According to PET-OMAD-S (machine-learned potential), a (1 0 0)-oriented orthorhombic platinum monogermanide surface (8.7 Å thick) has a γ_surf of 1.50 J m⁻².